RPBE gives Ru (P63/mmc, hexagonal) (under (10-11)[-12-10] shear, all other stress components relaxed) (remark: past the first instability in r2SCAN) a true shear stress (at 14% shear strain) of 20.8 GPa, a true shear stress (at 17.5% shear strain) of 23.1 GPa, a true shear stress (at 18.8% shear strain) of 23.4 GPa, a true shear stress (at 21% shear strain) of 22.7 GPa and a true shear stress (at 24.5% shear strain) of -4.08 GPa.
r²SCAN predicts that ScN (Fm-3m, cubic) (under (111)[11-2] shear, all other stress components relaxed) (remark: past the first instability in r2SCAN) has a true shear stress (at 52.5% shear strain) of 40.9 GPa.
GGA-PBEsol gives TaAl3 (I4/mmm, tetragonal) (D0₂₂ structure, P = 8 GPa held constant, shear system (001)[010], other stresses relaxed, stress and strain taken relative to the state at pressure) (remark: past the first instability in r2SCAN) a true shear stress (at 24.5% shear strain) of 21.2 GPa, a true shear stress (at 28% shear strain) of 21.8 GPa, a true shear stress (at 29.8% shear strain) of 21.6 GPa, a true shear stress (at 30.6% shear strain) of 21.5 GPa and a true shear stress (at 31.5% shear strain) of 20.6 GPa.
r²SCAN predicts that an ordered alloy with Be on 1 of 8 In sites in InP (F-43m) (neutral In7BeP8 cell of symmetry F-43m, in shear on (111) along [11-2], other stresses relaxed) has a true shear stress (at 39.4% shear strain) of 4.94 GPa.
GGA-PBEsol predicts that Ta (Im-3m) (in shear on (123) along [-1-11], other stresses relaxed) has a true shear stress (at 1.4% shear strain) of 0.88 GPa, a true shear stress (at 3.5% shear strain) of 2.15 GPa, a true shear stress (at 7% shear strain) of 4.12 GPa, a true shear stress (at 10.5% shear strain) of 5.48 GPa and a true shear stress (at 14% shear strain) of 6.26 GPa.
r²SCAN predicts that AlP (F-43m, cubic) (under (111)[11-2] shear, all other stress components relaxed) has a true shear stress (at 21% shear strain) of 5.91 GPa, a true shear stress (at 24.5% shear strain) of 6.45 GPa, a true shear stress (at 28% shear strain) of 6.94 GPa, a true shear stress (at 31.5% shear strain) of 7.38 GPa, a true shear stress (at 35% shear strain) of 7.74 GPa and a true shear stress (at 38.5% shear strain) of 7.96 GPa.
GGA-PBEsol predicts that BAs (F-43m, cubic) (under (110)[1-10] shear, all other stress components relaxed) has a true shear stress (at 1.4% shear strain) of 1.45 GPa, a true shear stress (at 3.5% shear strain) of 3.60 GPa, a true shear stress (at 7% shear strain) of 7.13 GPa, a true shear stress (at 10.5% shear strain) of 10.4 GPa, a true shear stress (at 14% shear strain) of 13.3 GPa and a true shear stress (at 17.5% shear strain) of 15.7 GPa.
RPBE predicts that BP (F-43m) (in shear on (111) along [1-10], other stresses relaxed) has a true shear stress (at 21% shear strain) of 23.9 GPa, a true shear stress (at 24.5% shear strain) of 25.6 GPa, a true shear stress (at 28% shear strain) of 26.6 GPa, a true shear stress (at 31.5% shear strain) of 27.3 GPa, a true shear stress (at 35% shear strain) of 27.0 GPa and a true shear stress (at 38.5% shear strain) of 23.7 GPa.